compound & case & functional & remark & result \\
\hline
the gas-phase dissociation WCl4(OiPr)2 → WCl4(OiPr) + OiPr & - & r2SCAN-D4//ωB97X-D3(BJ) & not checked against measurements & 0 K bond dissociation energy 3.17 eV \\
amorphous InGaZnO_x (In/Ga/Zn molar ratio 3/2/1) & O atom (bonded to 2 In and 1 Ga; 3.38 Å from the defect) at interstitial H (charge -1; as H on metal; nearest metals In at 1.8 Å, In at 2.2 Å, Ga at 3.0 Å, Zn at 3.6 Å and In at 3.7 Å) & LAK on r2SCAN geometries & such values missed their lab check; a learned potential made the glass; usually not the lowest form at this charge; includes a lasting rearrangement of the glass & ¹⁷O quadrupolar coupling constant C_Q 4.92 MHz \\
initially clean monoclinic WO$_3$(001) with 5.5 HBr per nm² adsorbed & surface unit cell of 1.08 nm² & r2SCAN+rVV10 & - & vacuum-level shift ΔE$_{vac}$ from the unmodified surface, with the slab-interior potential as reference -0.19 eV \\
amorphous ternary oxide containing gallium and zinc in a mole ratio of 1 to 5 & O atom (bonded to 1 Ga and 2 Zn; 3.10 Å from the defect) at an O vacancy holding two H (charge 0; as two H on metals; the missing O was bonded to 1 Ga and 3 Zn; nearest metals Ga at 1.8 Å, Zn at 2.0 Å, Zn at 2.7 Å, Zn at 2.8 Å and Zn at 3.1 Å) & r²SCAN & not checked against measurements; a learned potential made the glass; with the core hole its sign may differ & initial-state oxygen 1s core-electron binding energy minus its mean value in the film without defects -0.28 eV; initial-state O 1s core-level binding energy shift relative to the same atom in the defect-free structure 0.22 eV \\